## Pb5ZrTi4O15 in Cmm2, (150) surface, ending in ZrTi4O10 over Pb5O5, from the bulk band edges
DFT-r2SCAN results
ionization potential: 5.55 eV

## TaNb2Mo3 in P4/mmm, (100) surface, ending in half a plane of Mo over TaNb2
DFT-r2SCAN results
perpendicular relaxation of the outermost molybdenum atoms away from the slab's central plane: -0.14 angstrom